First-principles data

diamond cubic Si (space group Fd-3m), Y on Si's site, charge 0, spin 1/2, about C1 symmetry, nucleus: Si with 4 Si at 2.35 to 2.36 Å, 5.32 Å from the atom with the most spin / r2SCAN on HSE06 geometries (remark: sensitive to the k-mesh) / net spin on the atom (in its Voronoi cell) 0.028 electrons
a-InGaZnO (In:Ga:Zn = 1:1:2), Zn atom (bonded to 4 O; 2.48 Å from the defect) at interstitial H (charge -1; as a hydroxyl; nearest metals Ga at 2.3 Å, Zn at 2.4 Å, Zn at 2.5 Å, Zn at 2.5 Å and In at 3.1 Å) / DFT-r2SCAN (remark: such values missed their lab check; a learned potential made the glass; it may ionize in a larger cell; metals trap two of the electrons, and in HSE06 such forms are almost never as stable as charge +1) / quadrupole coupling C_Q of ⁶⁷Zn -24.9 MHz / field-gradient asymmetry η 0.76
hcp Ru (space group P63/mmc), N migration by the interstitial mechanism, path: the lowest for long-range travel along one line / DFT-PBEsol (remark: a rival form or path lies close; this method missed its lab check) / migration barrier at a hydrostatic volume change of -1.5% 1.138 eV / migration barrier at a hydrostatic volume change of +1.5% 0.997 eV / migration barrier at -2% biaxial strain in the (001) plane 1.646 eV / migration barrier at +2% biaxial strain in the (001) plane 0.658 eV / migration barrier at -1% strain under uniaxial stress along [100] 1.153 eV / migration barrier at +1% strain under uniaxial stress along [100] 0.974 eV
HfO2 with the monoclinic P21/c structure, La acceptors on 12.5% of the cation sublattice, O-site vacancies (3.12%) providing charge compensation, ε_xx = ε_yy = +2% referred to the polar phase's (111) plane, this phase's own lowest-energy orientation, one SQS realization, Hf28La4O62 / r2SCAN+rVV10 (remark: not checked against measurements) / mean static permittivity (at fixed strain) 19.7 / static permittivity normal to the film (at fixed strain, with its long axis at about 55° to the film's normal, its twofold axis at about 55° to the film's normal and the normal within its obtuse angle) 20.1 / mean optical permittivity 4.63 / lowest principal static permittivity (at fixed strain) 17.6 / middle principal static permittivity (at fixed strain) 19.9 / highest principal static permittivity (at fixed strain) 21.7
SiBr2N(CH3)2 adsorbate on Mo3Si(110), Si-terminated / r2SCAN+rVV10//rev-vdW-DF2 (remark: the same calculation in rev-vdW-DF2 missed its lab check) / formation energy (against CH4(g), NH3(g), SiH4(g), HBr(g) and H2(g)) -1.90 eV
gas-phase dissociative electron attachment e⁻ + AlH(NHMe) → AlH + NHMe⁻ / CCSD(T)//ωB97X-D3(BJ) (remark: not checked against measurements) / thermochemical threshold energy at 0 K 2.32 eV
alpha-quartz SiO2 (space group P3221), vacancy of Si, net spin 0 μB at charge -2 and 1 μB at charge -3 / DD-r2SCAN (remark: a lower electronic state was found; an unsure charge correction; one vibration describes it poorly; such values missed their lab check) / Huang Rhys factor (charge -2, from the geometry of charge -3) 110 / effective phonon energy (charge -2, along the -2/-3 configuration coordinate) 39 meV / Huang Rhys factor (charge -3, from the geometry of charge -2) 230 / effective phonon energy (charge -3, along the -2/-3 configuration coordinate) 20 meV
hydrogenated amorphous silicon carbide (SiC:H) with 42% H (modelled as Si40C44H60), reaction Si-Si + H2O → Si-OH + H-Si of one molecule with one Si-Si bond, at one 2.4 Å bond picked for a low transition state, with the attacked Si bonded to 3 C and 1 Si, and the leaving Si to 3 C and 1 Si at angles of 96°, 101° and 118° to the bond, in the product / r2SCAN+rVV10 (remark: the glass is a bond-switching model) / distance from the attacked Si to the leaving Si 3.58 Å / distance from the attacked Si to the molecule's O 1.67 Å / distance from the molecule's O to the transferred H 4.09 Å / distance from the leaving Si to the transferred H 1.49 Å